We ran DFT (PBE) on a film with its surfaces parallel to the (001) planes of V-Ni compound VNi2 (thickness ≈ 8 Å, Pt substituted for the outermost Ni) and found that its average DOS within approximately ±0.2 eV of the Fermi level is 1.066 states/eV per atom. We ran DFT (PBEsol) on a (0001) slab of W-Mo compound WMo2 [P-3m1] (5.4 Å thick) and found that its average DOS within approximately ±0.2 eV of the Fermi level is 1.148 states/eV per atom. We ran DFT-LDA on the (11-20) surface of TiMoC [P3m1] (7.5 Å film) and found that its average DOS within approximately ±0.2 eV of the Fermi level is 0.799 states/eV per atom. When a (100)-oriented dicobalt silicide surface [Pnma] (7.3 Å thick) is calculated with DFT (PBE), the average DOS within approximately ±0.2 eV of the Fermi level is 1.119 states/eV per atom, the spin polarization near the Fermi level is -43.09 % and the highest spin magnetic moment among all atomic sites is 1.480 Bohr magnetons. We ran DFT (PBEsol) on a (10-11) slab of Mn-Cu compound Mn4Cu [R-3m] (6.4 Å thick) (remark: doubtful) and found that its average DOS within approximately ±0.2 eV of the Fermi level is 1.286 states/eV per atom. We ran DFT-LDA on a (100) slab of calcium iron phosphide CaFe2P2 [I4/mmm] (3.8 Å thick) and found that its average DOS within approximately ±0.2 eV of the Fermi level is 1.224 states/eV per atom, its spin polarization near the Fermi level is -36.40 % and its highest spin magnetic moment among all atomic sites is 1.300 Bohr magnetons. We ran DFT (PBE) on a (110)-oriented ordered Hf0.25Ti0.75 surface [Pmmm] (9.7 Å thick) (remark: doubtful: the cells may differ in a second way, such as a distortion that only some of them made, so their differences needn't come from the stated change) and found that its average DOS within approximately ±0.2 eV of the Fermi level is 1.577 states/eV per atom. When alpha-titanium is calculated with DFT-LDA, the average DOS within approximately ±0.2 eV of the Fermi level is 1.089 states/eV per atom and the mean Fermi velocity ⟨vF⟩ is 2.721 10⁵ m/s.